Simulation summary

| crystal | case | theory | remark | ΔE vs. rutile [meV per formula unit] |
|---|---|---|---|---|
| anatase TiO2 with 1 Ga for Ti and 1 interstitial H in 16 formula units | lowest arrangement found, stress-free | LDA | the same calculation in r2SCAN+rVV10 missed its lab check; the rutile cell can't hold a distortion that may lower it; these methods wrongly put other TiO2 phases below rutile | -11.2 |
| TiO₂:Be (anatase, 1 Be_Ti and 1 Be_int in 8 formula units) | most stable configuration found, fully relaxed cell | HSE06 on r2SCAN+rVV10 geometries | the same calculation in r2SCAN+rVV10 missed its lab check; the rutile cell is partly reconstructed; these methods wrongly put other TiO2 phases below rutile | 91.5 |
| α-PbO₂-type TiO₂ with 2 Lu substituted for Ti and 1 O vacancy per 16 formula units | most stable configuration found, fully relaxed cell | HSE06 on r2SCAN+rVV10 geometries | the same calculation in r2SCAN+rVV10 missed its lab check; the rutile cell can't hold a distortion that may lower it; the α-PbO2-type cell is partly reconstructed; these methods wrongly put other TiO2 phases below rutile; the α-PbO2-type cell's phonons weren't tested | -6.4 |
| brookite TiO2 with 2 Sn for Ti in 8 formula units | one quasi-random cell, stress-free | LDA | the same calculation in r2SCAN+rVV10 missed its lab check; these methods wrongly put other TiO2 phases below rutile; the brookite cell's phonons weren't tested | 11.6 |
| α-PbO₂-type TiO₂ supercell (8 formula units) containing 1 P_Ti and 1 N_O substitutional defects | most stable configuration found, fully relaxed cell | r2SCAN+rVV10 | this method missed its lab check; these methods wrongly put other TiO2 phases below rutile; the α-PbO2-type cell's phonons weren't tested | 24.4 |
| brookite TiO₂ alloyed with Ge on the Ti sublattice (5 Ge per 8 formula units) | a single unstressed quasi-random cell | LDA | the same calculation in r2SCAN+rVV10 missed its lab check; these methods wrongly put other TiO2 phases below rutile; the brookite cell's phonons weren't tested | 68.6 |
| anatase cell of 8 TiO₂ units with 2 Ga and 1 Mo occupying Ti positions | most stable configuration found, fully relaxed cell | HSE06 on r2SCAN+rVV10 geometries | the same calculation in r2SCAN+rVV10 missed its lab check; these methods wrongly put other TiO2 phases below rutile | -44.4 |
| brookite TiO₂ supercell of 8 formula units with 1 Ti replaced by Be and 1 O removed | most stable configuration found, fully relaxed cell | HSE06 on r2SCAN+rVV10 geometries | the same calculation in r2SCAN+rVV10 missed its lab check; the brookite cell is partly reconstructed; these methods wrongly put other TiO2 phases below rutile; the brookite cell's phonons weren't tested | -25.9 |
| brookite TiO2 with 2 Nd for Ti and 1 O vacancy in 16 formula units | lowest arrangement found, stress-free | LDA | the same calculation in r2SCAN+rVV10 missed its lab check; the rutile cell is partly reconstructed; the rutile cell can't hold a distortion that may lower it; the brookite cell is partly reconstructed; these methods wrongly put other TiO2 phases below rutile; the brookite cell's phonons weren't tested | -65.2 |
| anatase TiO2 with 7 Ge for Ti in 8 formula units | one quasi-random cell, stress-free | r2SCAN+rVV10 | this method missed its lab check; these methods wrongly put other TiO2 phases below rutile | 242.6 |
| α-PbO2-type TiO2 with 1 Sn for Ti in 16 formula units | stress-free | LDA | the same calculation in r2SCAN+rVV10 missed its lab check; these methods wrongly put other TiO2 phases below rutile; the α-PbO2-type cell's phonons weren't tested | -32.2 |
| anatase cell of 16 TiO₂ units with 1 N and 1 F occupying O positions | most stable configuration found, fully relaxed cell | PBEsol | the same calculation in r2SCAN+rVV10 missed its lab check; these methods wrongly put other TiO2 phases below rutile | -57.5 |